Calculated properties

We ran r²SCAN-L on Be2 Cd1 Se2 Te1 in Cmc2_1, no. 36 and found that its volume is 22.2 Å³/atom. We ran DD-r²SCANH on C1 Mg1 N2 in R-3m, no. 166 (-1% uniaxial strain along [0001]) and found that its calculated band gap is 6.67 eV. We ran DFT (PBEsol) on Al2O3 in Pnma (remark: doubtful: the cells may differ in a second way, such as a distortion that only some of them made, so their differences needn't come from the stated change) and found that its static dielectric constant is 6.6. Measurements on Al2O3 (phase not stated) find a static permittivity of 10 (alumina). When Ge2 S8 Si1 Sn1 in P-4, no. 81 (on the lattice of SnGe2SiSe8) is calculated with HSE06 hybrid DFT, the calculated smallest direct gap is 3.435 eV.